Calculated properties

* NiPd2Pt2 in I4/mmm, tetragonal: DFT (r2SCAN) optical dielectric constant (real part, 633 nm) -18, imaginary part of the dielectric function at 633 nm 20
* Ni2RuZnN in P4/mmm: DFT (r2SCAN) optical dielectric constant (real part, 633 nm) 0.72, imaginary part of the dielectric function at 633 nm 17
* Ba2Mg12Al5 in R-3m, rhombohedral: DFT (r2SCAN) optical dielectric constant (real part, 633 nm) -22, imaginary part of the dielectric function at 633 nm 26
* Ba2RhAu in P21/m, monoclinic: DFT (r2SCAN) optical dielectric constant (real part, 633 nm) 2.9, imaginary part of the dielectric function at 633 nm 17
* Ca5Mg3 in I4/mcm, tetragonal: DFT (r2SCAN) optical dielectric constant (real part, 633 nm) -11, imaginary part of the dielectric function at 633 nm 3.6
* Ca4Cu2Zn3 in C2/m: DFT (r2SCAN) optical dielectric constant (real part, 633 nm) -12, imaginary part of the dielectric function at 633 nm 8.1
* Sr3LaTe4 in Cmmm, orthorhombic: r2SCAN+rVV10 optical dielectric constant (real part, 633 nm) 4.4, imaginary part of the dielectric function at 633 nm 0.58
* Hf2C in Pnma, orthorhombic: DFT (r2SCAN) optical dielectric constant (real part, 633 nm) 1.2, imaginary part of the dielectric function at 633 nm 11
* LaAg2 in Imma, orthorhombic: DFT (r2SCAN) optical dielectric constant (real part, 633 nm) -8.2, imaginary part of the dielectric function at 633 nm 9.4
* Ba6Pd2HBr3 in C2/m, monoclinic: r2SCAN+rVV10 optical dielectric constant (real part, 633 nm) 1.1, imaginary part of the dielectric function at 633 nm 3.2
* MgNi5Al4 in P4/mmm, tetragonal: DFT (r2SCAN) optical dielectric constant (real part, 633 nm) -1.2, imaginary part of the dielectric function at 633 nm 8.1
* Sc2MgCSb in P4/mmm, tetragonal: DFT (r2SCAN) optical dielectric constant (real part, 633 nm) 8.0, imaginary part of the dielectric function at 633 nm 11
* CaNiIrGe2 in I-4m2, tetragonal: DFT (r2SCAN) optical dielectric constant (real part, 633 nm) -2.6, imaginary part of the dielectric function at 633 nm 12
* YCo2As2 in I4/mmm: DFT (r2SCAN) optical dielectric constant (real part, 633 nm) 2.1, imaginary part of the dielectric function at 633 nm 14
* ZnSnSb2 in P-4m2, tetragonal: r2SCAN+rVV10 optical dielectric constant (real part, 633 nm) 13, imaginary part of the dielectric function at 633 nm 10
* Ni4Pd in Immm, orthorhombic: DFT (r2SCAN) optical dielectric constant (real part, 633 nm) -16, imaginary part of the dielectric function at 633 nm 21